{"compound": "Na2SrGeI6", "space_group": "R3", "method": "DFT-PBEsol", "wavenumber of the lowest-lying optical phonon at the Brillouin zone centre (negative if imaginary) [cm-1]": 32.60, "ε∞ (isotropic average)": 4.565, "static refractive index n(0) averaged over directions": 2.137, "Δn (ne − no)": 0.027}
{"compound": "orthorhombic Ca2Cu2Sn", "space_group": "Cmmm", "method": "DFT (r2SCAN)", "remark": "doubtful: it relaxed to a cell whose proportions differ from the given one's by over 8%", "wavenumber of the lowest-lying optical phonon at the Brillouin zone centre (negative if imaginary) [cm-1]": 92.57}
{"compound": "rhombohedral Cd5S2Se3", "space_group": "R3m", "system": "under biaxial strain of -1% in the (0001) plane", "method": "hybrid DFT (HSE06)", "wavenumber of the lowest-lying optical phonon at the Brillouin zone centre (negative if imaginary) [cm-1]": 26.11}
{"compound": "tetragonal TiVC", "space_group": "P4/nmm", "method": "DFT-PBEsol", "wavenumber of the lowest-lying optical phonon at the Brillouin zone centre (negative if imaginary) [cm-1]": 171.4}
{"compound": "Mg2Al2S2Se3", "space_group": "P-3m1", "method": "PET-MAD-S 1.6+D3(BJ) (machine-learned potential)", "wavenumber of the lowest-lying optical phonon at the Brillouin zone centre (negative if imaginary) [cm-1]": 39.94}
{"compound": "rhombohedral FrPtF6", "space_group": "R-3m", "system": "under biaxial strain of +2% in the (0001) plane", "method": "HSE03", "remark": "doubtful: the cell isn't fully relaxed", "wavenumber of the lowest-lying optical phonon at the Brillouin zone centre (negative if imaginary) [cm-1]": 34.28}
{"compound": "rhombohedral Au2SnBr6", "space_group": "R-3", "system": "at a pressure of 4 GPa", "method": "r2SCAN+D3(BJ)", "wavenumber of the lowest-lying optical phonon at the Brillouin zone centre (negative if imaginary) [cm-1]": 36.53}
{"compound": "tetragonal TiVGe", "space_group": "P4/nmm", "method": "SevenNet-0 (machine-learned potential)", "wavenumber of the lowest-lying optical phonon at the Brillouin zone centre (negative if imaginary) [cm-1]": 104.5}
{"compound": "hexagonal NbRuSi", "space_group": "P-6m2", "method": "DFT-PBEsol", "wavenumber of the lowest-lying optical phonon at the Brillouin zone centre (negative if imaginary) [cm-1]": 131.9}
{"compound": "trigonal BaMnWO6", "space_group": "P312", "system": "[11-20] axis strained uniaxially by +2%", "method": "CHGNet 0.3.0 (machine-learned potential)", "wavenumber of the lowest-lying optical phonon at the Brillouin zone centre (negative if imaginary) [cm-1]": 67.53}
{"compound": "cubic La3AlC", "space_group": "Pm-3m", "method": "DFT-PBEsol", "wavenumber of the lowest-lying optical phonon at the Brillouin zone centre (negative if imaginary) [cm-1]": -163.7}
{"compound": "monoclinic Li2YAlSeS3", "space_group": "Pm", "method": "DFT (r2SCAN)", "wavenumber of the lowest-lying optical phonon at the Brillouin zone centre (negative if imaginary) [cm-1]": 83.62, "ε∞ (isotropic average)": 5.705, "static refractive index n(0) averaged over directions": 2.389}
{"compound": "tetragonal BeHg4Se5", "space_group": "I-4", "system": "under biaxial strain of +2% in the (001) plane", "method": "DFT-PBEsol", "wavenumber of the lowest-lying optical phonon at the Brillouin zone centre (negative if imaginary) [cm-1]": 25.99}
{"compound": "orthorhombic HfZr2TiN4", "space_group": "Pmm2", "method": "SevenNet-l3i5 (machine-learned potential)", "wavenumber of the lowest-lying optical phonon at the Brillouin zone centre (negative if imaginary) [cm-1]": 149.5}
{"compound": "Li2InGaSeTe3", "space_group": "P1", "system": "at 6 GPa", "method": "DFT (r2SCAN)", "wavenumber of the lowest-lying optical phonon at the Brillouin zone centre (negative if imaginary) [cm-1]": 46.99}
{"compound": "trigonal Sn2Sb2Te5", "space_group": "P-3m1", "method": "rVV10", "wavenumber of the lowest-lying optical phonon at the Brillouin zone centre (negative if imaginary) [cm-1]": 26.65}
{"compound": "cubic CoAl7", "space_group": "Fm-3m", "system": "constrained to the CoPd7 lattice", "method": "PET-OMat-S (machine-learned potential)", "wavenumber of the lowest-lying optical phonon at the Brillouin zone centre (negative if imaginary) [cm-1]": 72.75}
{"compound": "Rb4AuBr3", "space_group": "Cmmm", "system": "on the lattice of Cs4AuBr3", "method": "hybrid DFT (HSE06)", "wavenumber of the lowest-lying optical phonon at the Brillouin zone centre (negative if imaginary) [cm-1]": 27.50}
{"compound": "Ti4RhPd", "space_group": "P4/mmm", "system": "-3% biaxial strain in the (001) plane, other dimensions held", "method": "DFT (r2SCAN)", "wavenumber of the lowest-lying optical phonon at the Brillouin zone centre (negative if imaginary) [cm-1]": 112.0}
{"compound": "monoclinic FrGaS2", "space_group": "C2/c", "method": "DFT (r2SCAN)", "wavenumber of the lowest-lying optical phonon at the Brillouin zone centre (negative if imaginary) [cm-1]": 28.89, "ε∞ (isotropic average)": 3.599, "static refractive index n(0) averaged over directions": 1.897}
{"compound": "orthorhombic Al3GaP2As2", "space_group": "Amm2", "system": "uniaxial [100] strain of +1.6%, laterally clamped", "method": "DFT (r2SCAN)", "wavenumber of the lowest-lying optical phonon at the Brillouin zone centre (negative if imaginary) [cm-1]": 82.98, "ε∞ (isotropic average)": 8.439, "static refractive index n(0) averaged over directions": 2.905}
{"compound": "monoclinic Hg2Br3I", "space_group": "Cm", "system": "at a pressure of 1 GPa", "method": "rVV10", "wavenumber of the lowest-lying optical phonon at the Brillouin zone centre (negative if imaginary) [cm-1]": 17.73}
{"compound": "Hg7S2Se2Te3", "space_group": "C2/m", "method": "DFT-PBEsol", "wavenumber of the lowest-lying optical phonon at the Brillouin zone centre (negative if imaginary) [cm-1]": -51.68}
{"compound": "tetragonal Au2InGaTe4", "space_group": "I-4", "system": "at a pressure of 8 GPa", "method": "rev-vdW-DF2", "wavenumber of the lowest-lying optical phonon at the Brillouin zone centre (negative if imaginary) [cm-1]": -36.67}